Computed values

Task: estimate the r2SCAN meta-GGA result for BaSrAg4 [P6/mmm].
Answer: E_f -0.3 eV/atom

Task: estimate the r2SCAN meta-GGA result for Cs4Cu10Au5 [#85].
Answer: E_f 0.0 eV/atom

Task: estimate the r2SCAN meta-GGA result for Ac2Si2O7 [#62].
Answer: E_f -3.5 eV/atom

Q: What does r2SCAN meta-GGA give for YCu6Si2 [#123]?
A: The E_f is -0.3 eV/atom.

Q: What does r2SCAN meta-GGA give for Ti3Mn3GaGe2 [P-62m]?
A: The E_f is -0.5 eV/atom.

Task: estimate the r2SCAN+rVV10 result for ordered Ga0.5Al1.5Te3 [#1].
Answer: E_f -0.5 eV/atom

Q: What does r2SCAN+rVV10 give for NaCa2Y2AsS4 [C2/m]?
A: The E_f is -2.2 eV/atom.

Task: estimate the HSE06 hybrid DFT result for ordered Cd0.25Zn0.75Se [#215].
Answer: E_f -0.8 eV/atom

Task: estimate the r2SCAN meta-GGA result for VWSi4N8 [#51].
Answer: E_f -1.1 eV/atom

Task: estimate the r2SCAN meta-GGA result for BaSr3Mn4O12 [R-3m].
Answer: E_f -2.6 eV/atom

Task: estimate the r2SCAN+rVV10 result for PbThN2 [#166].
Answer: E_f -0.9 eV/atom

Task: estimate the r2SCAN meta-GGA result for Ba2Pb2ZrO6 [#148].
Answer: E_f -2.5 eV/atom

Task: estimate the r2SCAN meta-GGA result for CaMg2P2 [#164].
Answer: E_f -1.1 eV/atom

Task: estimate the r2SCAN+rVV10 result for 3R-AgGaO2.
Answer: E_f -1.5 eV/atom

Q: What does r2SCANh give for LaAsS3 [P21/m]?
A: The E_f is -1.4 eV/atom.

Task: estimate the HSE06 hybrid DFT result for BiCuSn3Se5 [P3m1].
Answer: E_f -0.4 eV/atom

Task: estimate the r2SCAN+rVV10 result for Be2Al3SiC2N3 [#160].
Answer: E_f -1.0 eV/atom

Q: What does r2SCAN meta-GGA give for Cu2In6O5Br5 [#71]?
A: The E_f is -1.2 eV/atom.

Q: What does r2SCAN+rVV10 give for LiVS2 [#157] (spin-restricted)?
A: The E_f is -1.3 eV/atom.

Q: What does HSEsol give for AgAuI2 [Ibam]?
A: The E_f is -0.2 eV/atom.

Q: What does r2SCAN meta-GGA give for Co4Cr2O9 [#60]?
A: The E_f is -1.6 eV/atom.

Task: estimate the r2SCAN meta-GGA result for Tl2Ca2O5 [#36].
Answer: E_f -1.9 eV/atom

Task: estimate the r2SCAN meta-GGA result for CaIrAl [#62].
Answer: E_f -0.7 eV/atom

Q: What does r2SCAN+D4 give for GeSe [#63]?
A: The E_f is -0.2 eV/atom.
Experiment gives GeSe (Pnma) a formation enthalpy of -50.3 kJ/mol (298.15 K).